Simulation summary

## cubic NbCoZn2 (F-43m, #216)
r2SCAN results
average volume of niobium atoms by Bader partitioning: 14.4 Å3
average volume of cobalt atoms by Bader partitioning: 14.3 Å3
average volume of zinc atoms by Bader partitioning: 12.9 Å3

## Gd3Cu3Sb4 (I-43d)
r2SCAN results
bulk modulus B_0: 80 GPa

## PbCrSbO6 (P-31c)
r²SCAN+U results
E_hull: 79 meV per atom
crystallographic density D_x: 7.47 g cm⁻³
heat of formation with spin-orbit effects included: -1.631 eV atom⁻¹

## VCr2Ga (Ama2)
r2SCAN results
relative change in magnetic moment per unit volumetric strain, (dM/M)/(dV/V): 1.36
modulus of hydrostatic compression: 104 GPa

## cubic AgZn4In (F-43m, #216)
r2SCAN results
reflectance at 450 nm: 84 %
reflectance at 550 nm: 85 %
reflectance at 633 nm: 85 %
reflectance at 650 nm: 85 %

## hexagonal VWPd6 (P-6m2, #187)
r2SCAN results
number of 3d electrons per vanadium atom in filled states: 3.7
E_F-referenced center of mass of the occupied V 3d partial DOS: -2.02 eV
number of 5d electrons per tungsten atom in filled states: 4.7
E_F-referenced center of mass of the occupied W 5d partial DOS: -3.25 eV
number of 4d electrons per palladium atom in filled states: 9.2
E_F-referenced center of mass of the occupied Pd 4d partial DOS: -3.55 eV

## Mg5VRh6 (Cmmm)
r2SCAN results
main component V_zz of the EFG tensor at V: 0.61 ×10²¹ V/m²
EFG asymmetry (V): 0.21
absolute value of eQV_zz/h at the vanadium nucleus: 0.764 MHz
highest-frequency V NQR line: 0.163 MHz

## triclinic C26H18Br2N2Ni (P-1, #2)
r²SCAN+rVV10 results
absolute value of eQV_zz/h at the nickel nucleus: 49.6 MHz
highest-frequency Ni NQR line: 26.4 MHz
main component V_zz of the EFG tensor at Br: 45.6 ×10²¹ V/m²
EFG asymmetry (Br): 0.16
absolute value of eQV_zz/h at the bromine nucleus: 340 MHz
highest-frequency Br NQR line: 171 MHz

## C11H12O3 (C2)
r²SCAN+rVV10 results
number of 2p electrons per carbon atom in filled states: 2.7
occupied C 2p band center relative to the valence band maximum: -5.21 eV
number of 1s electrons per hydrogen atom in filled states: 0.7
occupied H 1s band center relative to the valence band maximum: -5.37 eV
number of 2p electrons per oxygen atom in filled states: 4.4
occupied O 2p band center relative to the valence band maximum: -4.00 eV

## trigonal Li2BrCl (P3m1, #156)
r²SCAN+SOC results
r2SCAN band gap with spin-orbit coupling: 5.64 eV

## trigonal LaYTeO6 (P-31c, #163)
HSE06 results
computed bandgap energy: 5.17 eV

## Ca3Ni6As5 (Pmmn)
r2SCAN results
Ni–As nearest-neighbor distance: 2.33 Å
nearest-neighbour spacing d(Ni–Ni): 2.48 Å
Ca–As nearest-neighbor distance: 2.96 Å
Ca–Ni nearest-neighbor distance: 2.99 Å